Formula; Space group; Theory; Result; observed
KMnNpCl6; P-31c; DFT-HSE06; theoretical minimum direct band gap 3.79 eV; -
Ac2PbAt2; R-3m; r2SCAN+rVV10; "theoretical minimum direct band gap 0.70 eV; theoretical band gap with SOC 0.20 eV; theoretical min. direct gap (incl. SOC) 0.49 eV"; -
Cs3BaMg2F9; P-3m1; DFT-HSE06; "theoretical minimum direct band gap 8.97 eV; theoretical band gap with SOC 8.81 eV"; -
K2ZnTiSe4; I-4; DFT-HSE06; "theoretical minimum direct band gap 2.50 eV; theoretical band gap with SOC 2.27 eV"; -
Li4Fe2SiO7; P-1; DFT-HSE06; theoretical minimum direct band gap 3.55 eV; -
SnMo5O8; P21/c; r2SCAN+U; "theoretical minimum direct band gap 0.82 eV; theoretical band gap with SOC 0.81 eV"; -
Cu2MgSiTe3S; Cm; DFT-HSE06; "theoretical minimum direct band gap 1.76 eV; theoretical band gap with SOC 1.60 eV; theoretical min. direct gap (incl. SOC) 1.63 eV"; -
Cs2SnP2Se6; P21/c; DFT-HSE06; "theoretical minimum direct band gap 2.71 eV; theoretical band gap with SOC 2.70 eV; theoretical min. direct gap (incl. SOC) 2.70 eV"; band gap 2.06 eV (monoclinic)
C8H20Cl4O6Tc; Fdd2; DFT-HSE06; theoretical minimum direct band gap 3.63 eV; -
CsAg2BiCl6; R3; DFT-HSE06; "theoretical minimum direct band gap 3.86 eV; theoretical band gap with SOC 2.87 eV; theoretical min. direct gap (incl. SOC) 2.89 eV"; -
Na(H2)(SH); Pmc21; DFT-HSE06; "theoretical minimum direct band gap 4.49 eV; theoretical band gap with SOC 4.43 eV"; -
Y6PdBr10; P-1; DFT-HSE06; "theoretical minimum direct band gap 0.84 eV; theoretical band gap with SOC 0.71 eV"; -
K3ScU2O9; P-3m1; DFT-HSE06; "theoretical minimum direct band gap 3.72 eV; theoretical band gap with SOC 3.29 eV; theoretical min. direct gap (incl. SOC) 3.36 eV"; -
K5PPo; P4/mmm; DFT-HSE06; "theoretical minimum direct band gap 0.86 eV; theoretical band gap with SOC 0.78 eV; theoretical min. direct gap (incl. SOC) 0.84 eV"; -
RbScP2S7; C2; DFT-HSE06; "theoretical minimum direct band gap 3.12 eV; theoretical band gap with SOC 3.12 eV"; -
Ni2TeO6; P42/mnm; DFT-HSE06; theoretical minimum direct band gap 0.77 eV; -
CsLiCeTe3; P21/m; DFT-HSE06; "theoretical minimum direct band gap 1.41 eV; theoretical band gap with SOC 1.02 eV; theoretical min. direct gap (incl. SOC) 1.08 eV"; -
BaLaNiTe3; Cmcm; DFT-HSE06; theoretical minimum direct band gap 1.25 eV; -
K3Sr(CO3)(PO4); P21/m; DFT-HSE06; "theoretical minimum direct band gap 5.96 eV; theoretical band gap with SOC 5.95 eV"; -
LiLaF4; I41/a; DFT-HSE06; "theoretical minimum direct band gap 9.93 eV; theoretical band gap with SOC 9.84 eV"; -
Hg2SeO2F2; P2/c; r2SCAN+rVV10; "theoretical minimum direct band gap 3.59 eV; theoretical band gap with SOC 3.57 eV"; -
CaMgTi2O6; C2/c; DFT-r2SCAN; theoretical minimum direct band gap 4.23 eV; -
BaCa3S4; P63/mmc; DFT-HSE06; "theoretical minimum direct band gap 3.88 eV; theoretical band gap with SOC 3.08 eV"; -
In5SnSb3Te; P1; GW (G0W0@HSE06); "theoretical minimum direct band gap 0.29 eV; spectral weight of the quasiparticle peak at the VBM 0.75; QP weight at the CBM 0.76"; -